First-principles data

| crystal | space group | case | functional | remark | result |
|---|---|---|---|---|---|
| monoclinic ZrO2 | P21/c | Si on Zr's site, charge +1, spin 1/2, about C1 symmetry, nucleus: Zr with 7 O at 2.03 to 2.29 Å, 2.12 Å from the atom with the most spin | r2SCAN on HSE06 geometries | the isotropic part is numerically unsure by about 3 MHz; the isotropic part lacks core polarization; in a test radical the isotropic part was over 25% off the all-electron value | ⁹¹Zr isotropic hyperfine coupling constant 10.3 MHz |
| In-Zn-O in the amorphous phase (In:Zn at. ratio 1:1) | - | O atom (bonded to 3 In; 2.10 Å from the defect) at an O vacancy (charge +2; the missing O was bonded to 3 In and 1 Zn; nearest metals In at 2.1 Å, Zn at 2.5 Å, In at 2.6 Å, In at 2.6 Å and In at 3.5 Å) | r²SCAN | not checked against measurements; a learned potential made the glass; includes a lasting rearrangement of the glass; without the cell's charged background, about 0.2 eV higher per unit of positive charge; with the core hole its sign may differ | initial-state O 1s core-level binding energy shift relative to the O average in the defect-free film -0.55 eV; O 1s binding energy shift in the initial-state approximation, relative to the same atom without the defect -0.30 eV |
| solid Mo(C6H6)(CO)3 | - | molecular crystal, space group P21/m, 2 formula units per primitive cell | rev-vdW-DF2 | this method missed its lab check on differences between like compounds | change in zero-point vibrational energy (ZPVE) upon sublimation -4.5 kJ mol⁻¹ |
| α-AlF$_3$(01$\bar{1}$2), 5c site | - | reaction Al(C2H5)* + 2 F* → Al vacancy + AlF2(C2H5)(g) at a top Al atom (originally bonded to 5 F), 1.92 nm^2 surface supercell | HSE06-D3(BJ)//r2SCAN+rVV10 | not checked against measurements; a state may be metastable | E$_{des}$ of the etch product 4.42 eV |
| bare GaAs(110) surface | - | recoil ejection of As from the surface, 1.35 nm² slab at 0 K, outermost As with 3 bonds to substrate Ga, launched at 7.916 eV along the outward normal, single run | r2SCAN molecular dynamics | - | atomic-sphere magnetic moment of the As at t = 13.18 fs 0.00 μB; atomic-sphere magnetic moment of the As at t = 24.25 fs 0.00 μB; atomic-sphere magnetic moment of the As at t = 39.73 fs 0.31 μB; atomic-sphere magnetic moment of the As at t = 58.73 fs 0.44 μB; atomic-sphere magnetic moment of the As at t = 81.86 fs 0.94 μB; atomic-sphere magnetic moment of the As at t = 109.38 fs 1.06 μB |
| CN* dissociation to C* and N* on RuAl(100) terminated by Al | - | - | rev-vdW-DF2 | - | TS C···N distance (bond cleavage) 2.14 angstrom; magnitude of the imaginary frequency at the transition state in the rigid-slab approximation 418 cm-1; net charge on the adsorbate at the saddle point (Bader partitioning) -3.20 e; zero-point energy correction to the forward activation energy -0.03 eV |
| adsorbed SiH$_4$ on Si-terminated NiSi$_2$(111) | - | - | rev-vdW-DF2 | - | ΔZPE_ads 0.03 eV; net adsorbate charge (Bader partitioning of the electron density) -0.02 e; ΔΦ upon adsorption (1 adsorbate per 1.15 nm²) -0.04 eV; ω$_{max}$ of the adsorbate (harmonic) 2173 cm-1 |
| orthorhombic Hf$_{0.5}$Zr$_{0.5}$O$_2$ film between (001)-oriented tungsten electrodes, with 6.0 extra oxygen atoms per square nanometer | - | model's 25 O atoms bonded to two Hf and one Zr in the orthorhombic Hf0.5Zr0.5O2 in a stack | PBEsol on r2SCAN geometries | atoms' shifts narrowly missed their lab check; one small model of the interface; the stack has a lower, rebuilt form; the shift's zero is unsure by a few tenths of an eV | mean initial-state O 1s binding-energy shift (relative to the mean line 3 to 5.5 Å from the metal in the orthorhombic Hf0.5Zr0.5O2) -0.28 eV; lowest initial-state O 1s binding-energy shift (relative to the mean line 3 to 5.5 Å from the metal in the orthorhombic Hf0.5Zr0.5O2) -0.50 eV; highest initial-state O 1s binding-energy shift (relative to the mean line 3 to 5.5 Å from the metal in the orthorhombic Hf0.5Zr0.5O2) -0.04 eV |